DFT results

PBE predicts that a neutral Se interstitial in Sn2S3Se (Ima2) (24-atom cell) has a largest host-atom relaxation distance of 1.370 Å.
PBE predicts that a neutral C interstitial in Hf2TiWSi8 (C222) (24-atom cell) has a largest host-atom relaxation distance of 0.412 Å.
PBE predicts that a neutral H interstitial in Ti6GaBSb (P-6) (27-atom cell) has a largest host-atom relaxation distance of 0.094 Å.
PBEsol predicts that a neutral H interstitial in Sc7Cl10 (C2/m) (51-atom cell) has a largest host-atom relaxation distance of 0.064 Å.
PBE gives neutral interstitial P in GaAl5P6 (C222) (supercell of 24 atoms) a largest host-atom relaxation distance of 1.065 Å.
PBEsol gives the neutral O interstitial in AlB2-type yttrium diboride (P6/mmm) (supercell of 24 atoms) a largest host-atom relaxation distance of 0.434 Å.
PBEsol predicts that neutral interstitial Ge in ordered Sn0.25Ge0.75 (P3m1) (supercell of 36 atoms) (remark: doubtful: the cell, or its vacuum, may be too small for this result) has a largest host-atom relaxation distance of 2.228 Å.
PBEsol predicts that a neutral Ga interstitial in InGa2P2Bi (P3m1) (24-atom cell) has a largest host-atom relaxation distance of 1.909 Å.
PBE gives a neutral S interstitial in CdZnS2 (P63mc) (32-atom cell) a largest host-atom relaxation distance of 1.125 Å.
PBE+D3(BJ) gives neutral interstitial Al in ordered AlTe0.5Se0.5 (R3m) (supercell of 52 atoms) a largest host-atom relaxation distance of 1.647 Å.
r2SCAN gives the neutral H interstitial in rhombohedral molybdenum diboride (supercell of 24 atoms) a largest host-atom relaxation distance of 0.071 Å.
PBEsol gives the neutral O interstitial in SrGa2 (strontium digallide) (P6/mmm) (supercell of 24 atoms) a largest host-atom relaxation distance of 0.221 Å.
PBEsol gives neutral interstitial Ga in Ga2CS (Cm) (+3.6% biaxial strain in the (10-10) plane of the ordered structure, 32-atom supercell) a largest host-atom relaxation distance of 0.209 Å.
LDA gives the neutral P vacancy (site 1 of 3) in Ga2BP3 (Cc) (supercell of 36 atoms) a largest host-atom relaxation distance of 0.565 Å.
PBE gives a neutral Ga interstitial in Ga2AlAs2Sb (Cm) (36-atom cell) a largest host-atom relaxation distance of 0.164 Å.
PBE gives neutral interstitial Ge in zinc metagermanate ilmenite (supercell of 40 atoms) a largest host-atom relaxation distance of 0.621 Å.
PBE+D3(BJ) gives the neutral H interstitial in PtSSe (P-3m1) (supercell of 24 atoms) a largest host-atom relaxation distance of 0.458 Å.
r2SCAN predicts that the neutral N vacancy (next to 2 Si) in ordered Sn1.5Si1.5N4 (P-6) (supercell of 28 atoms) (remark: doubtful: the cell's symmetry or starting geometry may have kept it from a lower structure) has a largest host-atom relaxation distance of 0.520 Å.
PBEsol predicts that a neutral O vacancy (next to 2 Cu) in Ag3Cu5O4 (Cm) (24-atom cell) has a largest host-atom relaxation distance of 0.474 Å.
PBEsol gives the neutral Cu interstitial in ordered InP0.8As0.2 (Cm) (supercell of 30 atoms) a largest host-atom relaxation distance of 0.095 Å.
PBE predicts that the neutral H interstitial in cubic zirconium oxide (Fm-3m) (supercell of 24 atoms) has a largest host-atom relaxation distance of 0.030 Å.
PBEsol predicts that a neutral C interstitial in Fe2VN3 (P3m1) (24-atom cell) (remark: doubtful) has a largest host-atom relaxation distance of 0.651 Å.
PBE predicts that neutral interstitial In in Cs2LiInBr6 (Fm-3m) (supercell of 30 atoms) has a largest host-atom relaxation distance of 2.846 Å.
PBEsol gives neutral interstitial Se in sphalerite-type cadmium(II) selenide (supercell of 32 atoms) a largest host-atom relaxation distance of 1.268 Å.
PBE gives a neutral Si interstitial in α-Si3N4 (P31c) (28-atom cell) a largest host-atom relaxation distance of 0.286 Å.
PBE gives the neutral H interstitial in GeSi2N4 (I-42d) (supercell of 28 atoms) a largest host-atom relaxation distance of 0.233 Å.
PBEsol gives the neutral O vacancy (site 2 of 4) in ordered Sr0.5Ca0.5RuO3 (Amm2) (supercell of 30 atoms) a largest host-atom relaxation distance of 0.092 Å.
PBE gives the neutral O vacancy (site 4 of 4) in CsInMoWO8 (P3m1) (supercell of 36 atoms) a largest host-atom relaxation distance of 0.896 Å.
r2SCAN gives the neutral H interstitial in BaPbO3 (barium lead oxide) (Imma) (supercell of 30 atoms) a largest host-atom relaxation distance of 0.573 Å.
PBEsol gives the neutral Li interstitial in ordered In0.5Ga0.5AlSe3 (R3) (supercell of 30 atoms) a largest host-atom relaxation distance of 0.289 Å.
r2SCAN+D3(BJ) predicts that the neutral H interstitial in TiMoS3Se (P3m1) (supercell of 24 atoms) has a largest host-atom relaxation distance of 0.084 Å.
PBEsol predicts that the neutral Cu interstitial in ordered Mg0.75Zn0.25O (Pmm2) (biaxially strained by +0.75% in the (010) plane ({0001} in hexagonal notation), cell of 32 atoms) has a largest host-atom relaxation distance of 0.281 Å.